Simulation summary

- SrAuZn2Ga [I4mm], neutral Ga interstitial, 25-atom cell: r²SCAN average DOS within approximately ±0.4 eV of the Fermi level 0.351 states/eV per atom
- In3GeO6 [Cmc2_1], substitutional Al on the In site (Al_In) (5-fold site), 1 in 12: HSE average DOS within approximately ±0.4 eV of the Fermi level 0.091 states/eV per atom
- Sr2Pd4InGa [C2/c]: r²SCAN average DOS within approximately ±0.4 eV of the Fermi level 0.349 states/eV per atom, alloy formation enthalpy from the Pmmn parent compounds SrPd2In and SrPd2Ga 2.093 meV/atom
- C15 NbCr2 [Fd-3m], substitutional As on the Cr site (As_Cr), 1 in 16: r²SCAN+rVV10 average DOS within approximately ±0.4 eV of the Fermi level 0.910 states/eV per atom
- Cu7Si [Immm]: WC average DOS within approximately ±0.4 eV of the Fermi level 0.257 states/eV per atom
- Ta9VGe6 [Amm2]: r²SCAN+SOC average DOS within approximately ±0.4 eV of the Fermi level 0.476 states/eV per atom
- Rb2PdAgF6 [I4/mmm], substitutional Ba on the Rb site (Ba_Rb), 1 in 6: r²SCAN average DOS within approximately ±0.4 eV of the Fermi level 0.286 states/eV per atom
- TiAu9 [C2/m]: OFR2 average DOS within approximately ±0.4 eV of the Fermi level 0.457 states/eV per atom
- LaPtGe3 [Fmm2]: GGA-PBEsol average DOS within approximately ±0.4 eV of the Fermi level 0.286 states/eV per atom
- TiHf2TaSe8 [C2/m], substitutional Te on the Se site (Te_Se) (next to 1 Hf and 2 Ta), 1 in 24: vdW-DF-cx average DOS within approximately ±0.4 eV of the Fermi level 0.379 states/eV per atom
- RhCo5Al6 [P4/mmm], substitutional Sn on the Al site (Sn_Al) (site 1 of 3), 1 in 24: r²SCAN (remark: doubtful: the cells may be in different spin or electronic states, so their differences needn't come from the stated change) average DOS within approximately ±0.4 eV of the Fermi level 0.279 states/eV per atom
- TiCo2NiSi5 [P3m1]: HSE average DOS within approximately ±0.4 eV of the Fermi level 0.291 states/eV per atom
- 1T-silicon ditelluride, substitutional Re on the Si site (Re_Si), 25% Re: DFT-LDA average DOS within approximately ±0.4 eV of the Fermi level 0.649 states/eV per atom
- RuRhAl2 [Fm-3m], Ir substituting for Rh, 1 in 8: r²SCAN (remark: doubtful) average DOS within approximately ±0.4 eV of the Fermi level 0.368 states/eV per atom
- YNiIn [P31m]: mBEEF average DOS within approximately ±0.4 eV of the Fermi level 0.681 states/eV per atom
- PdAu3In [C2/c]: optB88-vdW average DOS within approximately ±0.4 eV of the Fermi level 0.285 states/eV per atom
- PtAuAg2 [Pmm2], Zn substituting for Ag (next to 6 Ag, 4 Au and 2 Pt), 1 in 16: GGA-PBEsol average DOS within approximately ±0.4 eV of the Fermi level 0.375 states/eV per atom
- Y2TiNbSi2 [P-4m2], neutral Si vacancy, 24-atom cell: r²SCAN average DOS within approximately ±0.4 eV of the Fermi level 0.664 states/eV per atom, largest local magnetic moment (spin contribution) 0.516 μ_B
- HfPtAl [P-62m]: LDA (VWN) (remark: doubtful: the cells may differ in a second way, such as a distortion that only some of them made, so their differences needn't come from the stated change) average DOS within approximately ±0.4 eV of the Fermi level 0.368 states/eV per atom
- Sc6NiGa2 [P-62m]: r²SCAN (remark: doubtful) average DOS within approximately ±0.4 eV of the Fermi level 0.793 states/eV per atom, spin polarization around the Fermi energy 36.61 %
- Cu3SbSe4 [I-42m], As substituting for Sb, 1 in 4: GGA-PBEsol average DOS within approximately ±0.4 eV of the Fermi level 0.392 states/eV per atom
- AgAu3Sb4Te4 [Cm]: GGA-PBEsol average DOS within approximately ±0.4 eV of the Fermi level 0.357 states/eV per atom, highest phonon frequency at q = 0 for the cell used in the calculation 178.8 cm⁻¹, alloy formation enthalpy from the C2/m parent compounds AgSbTe and AuSbTe 4.550 meV/atom
- Ti3AlB4 [Pmmm], neutral B-on-Al antisite (B_Al), 32-atom cell: HSE average DOS within approximately ±0.4 eV of the Fermi level 0.295 states/eV per atom
- ZrWGe [Pnma], neutral interstitial He atom (He_i), 24-atom cell: r²SCAN average DOS within approximately ±0.4 eV of the Fermi level 0.396 states/eV per atom
- AgCu2 [I4/mmm]: DFT-LDA average DOS within approximately ±0.4 eV of the Fermi level 0.279 states/eV per atom
- TaW7 [P-4m2]: vdW-DF-cx average DOS within approximately ±0.4 eV of the Fermi level 0.509 states/eV per atom
- tetragonal YC2 [I4/mmm], S substituting for C, 6.25% S: r²SCAN average DOS within approximately ±0.4 eV of the Fermi level 0.236 states/eV per atom
- Ta4Nb4AsP7 [Cm], substitutional Zr on the Ta site (Zr_Ta) (site 2 of 4), 1 in 8: GGA-PBEsol average DOS within approximately ±0.4 eV of the Fermi level 0.333 states/eV per atom
- RhPt2Zn4 [I4/mmm], substitutional Al on the Zn site (Al_Zn), 12.5% Al: r²SCAN+SOC average DOS within approximately ±0.4 eV of the Fermi level 0.278 states/eV per atom
- Ti6NiBi2 [P31m], neutral Ti vacancy (13-fold site), 27-atom cell: DFT-LDA average DOS within approximately ±0.4 eV of the Fermi level 1.182 states/eV per atom
- ScRuGa5 [P4/mmm], neutral Ga-on-Sc antisite (Ga_Sc), 28-atom cell: HSE average DOS within approximately ±0.4 eV of the Fermi level 0.362 states/eV per atom
- SnPtSe4 [P-3m1], substitutional Sb on the Sn site (Sb_Sn), 1 in 4: r²SCAN+rVV10 average DOS within approximately ±0.4 eV of the Fermi level 0.168 states/eV per atom